crystal; space group; theory; effective hole mass parallel to b [m_0]
Lu₂NBr₃; C2/m; r2SCAN+rVV10; 1.1